Task: estimate the MACE-MPA-0 (machine-learned potential) result for CaNiCl4 (space group I4/mcm, no. 140).
Answer: ΔEf -1.48 eV atom⁻¹

Q: What does DFT (PBEsol) give for Ru4PtRh3Co6 (space group Pm, no. 6)?
A: The ΔEf is 0.10 eV atom⁻¹.

Task: estimate the DFT (r2SCAN) result for Fe2RuAl3 (space group P4/mmm, no. 123).
Answer: ΔEf -0.39 eV atom⁻¹

Q: What does PET-OMat-S (machine-learned potential) give for Cu4Si (space group I4/m)?
A: The ΔEf is -0.05 eV atom⁻¹.

Q: What does DFT (PBEsol) give for ScAg3 (space group P4/nmm, no. 129)?
A: The ΔEf is -0.07 eV atom⁻¹.

Q: What does rSCAN give for Co2AlGe (space group Fm-3m, no. 225) (remark: doubtful: it includes the strain energy of another functional's geometry)?
A: The ΔEf is -0.28 eV atom⁻¹.

Q: What does PET-MAD-S 1.6 (machine-learned potential) give for TiMoN2 (space group Pmm2)?
A: The ΔEf is -1.26 eV atom⁻¹.

Q: What does DFT (LDA) give for Ta3Nb5N8 (space group P3m1, no. 156) (remark: doubtful: it includes the strain energy of another functional's geometry)?
A: The ΔEf is -1.56 eV atom⁻¹.

Q: What does rVV10 give for Hg2ZnTe3 (space group P-3m1, no. 164) (remark: doubtful: it includes the strain energy of another functional's geometry)?
A: The ΔEf is -0.03 eV atom⁻¹.

Task: estimate the hybrid DFT (HSE06) result for Co4PdNi (space group P-6m2, no. 187).
Answer: ΔEf -0.17 eV atom⁻¹

Task: estimate the DFT (r2SCAN) result for V6OsCo (space group Pm-3, no. 200).
Answer: ΔEf -0.26 eV atom⁻¹

Task: estimate the DFT (PBEsol) result for CrCu2Pd (space group Fm-3m) (remark: not the ground state).
Answer: ΔEf 0.18 eV atom⁻¹